Computed values

HfSiTe (P4/nmm) (scheme: MBD-FI, parts: layers) was studied in HSE06+TS (on r²SCAN+D4's structures), where its exfoliation energy from HSE06 with the Tkatchenko–Scheffler correction equals 44.6 meV Å⁻². Within HSE06+TS (on r²SCAN+D4's structures), 1T'-MoTe<sub>2</sub> (scheme: MBD-FI, parts: layers) is found to have an exfoliation energy from HSE06 with the Tkatchenko–Scheffler correction of 28.4 meV Å⁻². Within HSE06+TS (on r²SCAN+U+rVV10's structures), MnSi<sub>2</sub>O<sub>6</sub> (P-1) (scheme: MBD-FI, parts: layers) is found to have an exfoliation energy from HSE06 with the Tkatchenko–Scheffler correction of 22.9 meV Å⁻². Co-talc (Co<sub>3</sub>Si<sub>4</sub>O<sub>12</sub>H<sub>2</sub>) (P-1) (scheme: MBD-FI, parts: layers) was studied in HSE06+TS (on r²SCAN+U+rVV10's structures), where its exfoliation energy from HSE06 with the Tkatchenko–Scheffler correction equals 21.3 meV Å⁻².